Computed values

PBE0-D3(BJ)/SMD//B3LYP-D4 gives the aqueous Si(CH3)(NH2)2-NHSiH3 + HF2⁻ reaction (Si–N cleavage, SiCN cluster model) (3 additional explicit waters, etchant concentration 1 mol/L, associative mechanism, alternative to the lowest-energy path located) (remark: this method missed its lab check; ωB97M-V's Si-N barriers are far below those from measured etch rates) a Gibbs free energy barrier at 25 °C (largest rise from the reactants or any preceding minimum) of 70.8 kJ mol⁻¹. ωB97M-V/SMD//B3LYP-D4 predicts that the oxidation of the Ge–Ge bond in the Ge model cluster GeH2(OH)-GeH3 by aqueous H2O2 (stepwise oxidation mechanism, 3 additional explicit waters, etchant concentration 1 mol/L) (remark: this method missed its lab check; ωB97M-V's barriers for Ge and SiGe are far above those from measured etch rates) has a Gibbs free energy barrier at 25 °C (largest rise from the reactants or any preceding minimum) of 148.3 kJ mol⁻¹, a log10 of the pseudo-first-order Eyring rate constant per bond in s⁻¹ at 25 °C and 1 mol/L etchant of -13.2 and a log k_2 (Eyring, per bond, k_2 in M⁻¹ s⁻¹, 25 °C, infinite dilution) of -13.2. ωB97M-V/SMD//B3LYP-D4 gives the aqueous cleavage of the Ge-Ge bond of Ge(GeH3)(SiH3)(OH)-GeH3 (a cluster model of SiGe) by F⁻ (3 further explicit waters, etchant at 1 mol/L, direct path with no adduct) (remark: this method missed its lab check) a reactant complex (RC) electronic energy relative to infinitely separated reactants of -44.3 kJ mol⁻¹, an electronic energy change from the separated reactants to the intermediate in which the bond is broken and the central atom bears a new group of 40.4 kJ mol⁻¹, an E_el(TS2, H transfer) − E_el(separated reactants) of 84.7 kJ mol⁻¹ and an E_elec(PC) rel. to isolated reactants of -16.6 kJ mol⁻¹. rev-vdW-DF2 gives a 5-layer stack of MoS2 in AbA BcB AbA BcB CaC stacking (bottom-up stacking notation, uppercase anions) (remark: not checked against measurements) a theoretical energy gap of 0.95 eV. transition-state theory on optB88-vdW//r2SCAN+rVV10 predicts that bis(ethylcyclopentadienyl)ruthenium adsorbed on a full inhibitor layer of dichlorodimethylsilane (bound by SiMe2Cl2 + H* → SiC2H6Cl* + HCl; 2.8 per nm²), less one molecule per cell, on amorphous SiO2 with 4.1×10¹⁴ OH/cm² (1.45 nm² periodic slab model) (remark: not checked against measurements; one patch of a glass that a learned potential made; the slab has a lower form; with estimated vibrations) has an Arrhenius desorption activation energy of the intact molecule at 250 °C of 1.04 eV, a log10 k_des (k_des in s⁻¹) for desorption of the intact molecule at 150 °C of 5.8, a log10 k_des (k_des in s⁻¹) for desorption of the intact molecule at 250 °C of 8.2 and a log10 k_des (k_des in s⁻¹) for desorption of the intact molecule at 350 °C of 9.8. DFT (r2SCAN) predicts that the Zn–O complex (Zn(Ga)–O(P)) in 3C-GaP (overall spin moment 1 μB when the defect charge is -1, 0 μB when it is -2) (remark: one charge is never the lowest (negative U); the pair isn't bound at some charges; this method missed its lab check) has a (2-/1-) double acceptor level above the valence band of 1.61 eV and a (2-/1-) double acceptor level below the conduction band of 0.23 eV. r2SCAN+rVV10 predicts that tetrakis(dimethylamido)hafnium adsorbed on a full inhibitor layer of butylphosphonic acid (bound by BuPO3H2 + OH* → PC4H10O3* + H2O; 4.7 per nm²) on amorphous Ta2O5 with 4.7×10¹⁴ OH/cm² (1.27 nm² periodic slab model) (remark: one patch of a glass that a learned potential made; the slab has a lower form) has a minimum Hf(molecule)–H(inhibitor) distance of 3.17 Å, a Hf height of the precursor above the pristine layer's top heavy atom of 2.0 Å and a Bader net charge of the adsorbate of 0.03 e. rev-vdW-DF2 gives CuI* dissociation to Cu* and I* on the Cu(111) surface (remark: this method missed its lab check) an E_a from the adsorbed reactant of 0.12 eV and a TS energy vs. gas-phase reactant of -2.49 eV.